Simulation summary

According to r²SCAN, CuLi2As in P63/mmc has a density of states within about 0.2 eV of the Fermi level of 0.072 states/eV per atom.
At the DFT-LDA level, InRh2Fe in P4/mmm (pressurized to 12 GPa) shows a density of states within about 0.2 eV of the Fermi level of 0.959 states/eV per atom, a mean Fermi velocity of 2.109 10⁵ m/s, a spin polarisation near the Fermi level of -74.83 % and a largest spin moment on one atom of 2.991 μB.
According to r²SCAN, Sn4O in Pm-3m has a density of states within about 0.2 eV of the Fermi level of 0.295 states/eV per atom.
At the optB88-vdW level, Al2VHf3C2 in P3m1 (remark: doubtful: the average over energy may be far from the value at the Fermi level itself, and can even change the other way) shows a density of states within about 0.2 eV of the Fermi level of 0.472 states/eV per atom.
According to r²SCAN, Sc3ZrCu2 in P4/mmm (+2.4% biaxial strain in the (001) plane, other dimensions held) has a density of states within about 0.2 eV of the Fermi level of 0.871 states/eV per atom, an energy relative to the unstrained cell of 13.40 meV/atom and a mean in-plane stress, positive in tension of 4.352 GPa.
According to HSE12s, Cu4PdSr in P-6m2 has a density of states within about 0.2 eV of the Fermi level of 0.270 states/eV per atom.
At the GGA-PBEsol level, Mg2Y2LuIn in P-3m1 shows a density of states within about 0.2 eV of the Fermi level of 0.834 states/eV per atom.
According to r2SCAN+rVV10, Al2Cu3Ag in Cmmm has a density of states within about 0.2 eV of the Fermi level of 0.235 states/eV per atom.
According to HSE, Sc4AgAl3 in I4/mmm has a density of states within about 0.2 eV of the Fermi level of 0.435 states/eV per atom, a shear modulus (Hill average) of 38.33 GPa, a Young's modulus (Hill average) of 99.56 GPa, an elastic constant C11 of 161.6 GPa, an elastic constant C12 of 8.15 GPa and an elastic constant C13 of 77.64 GPa.
At the HSE03+SOC level, Hf2TiN2 in R-3m (remark: doubtful: the average over energy may be far from the value at the Fermi level itself, and can even change the other way) shows a density of states within about 0.2 eV of the Fermi level of 0.301 states/eV per atom.
At the TPSS level, AuAgIr2Lu4C2 in I4/mmm shows a density of states within about 0.2 eV of the Fermi level of 0.278 states/eV per atom.
At the GGA-PBEsol level, ordered BaIn0.5Al1.5 in Cm shows a density of states within about 0.2 eV of the Fermi level of 0.164 states/eV per atom, a shear modulus (Hill average) of 31.18 GPa, a Young's modulus (Hill average) of 73.72 GPa, a Drude plasma energy (mean over directions) of 2.110 eV, a resistivity times mean free path, ρλ (mean over directions) of 59.61 10⁻¹⁶ Ω m² and a Poisson's ratio (Hill average) of 0.182.